Crystal	Symmetry	Case	Theory	Remark	Result	experiment
chalcopyrite ZnSiP2	I-42d	+0.5% biaxial strain in the (001) plane	PBEsol on HSE06 bands + spin-orbit coupling	-	mean mobility of electrons over crystal directions at 300 K 622.4 cm² V⁻¹ s⁻¹; average electron mobility in the strained plane at 300 K 801.0 cm² V⁻¹ s⁻¹; out-of-plane component of the electron mobility μn under in-plane strain (300 K) 265.3 cm² V⁻¹ s⁻¹	ZnSiP2 (I-42d): electron mobility 100 cm²/(V s) (n-type, 1e17-1e18 cm-3)
LaLuNb2S8	I-4	-	TM	doubtful: the cell and its end members may not have kept one structure	formation energy referenced to the I41/a phases of LaNbS4 and LuNbS4 8.959 meV/atom	-